Simulation summary

According to RPBE, In diffusion along the coincidence interface between Rh (111) and the O-terminated (0001) face of α-quartz SiO2 (13:4 surface unit cells, twist angle 13.9°, in-plane strain in SiO2 of -1.5% and -1.5%) (remark: the same calculation in r2SCAN missed its lab check; an idealized interface) has a substitutional In energy relative to the most stable In site there of 0.37 eV and a ΔE(In_Rh–V_Rh) vs. the lowest-energy In configuration there of 0.00 eV.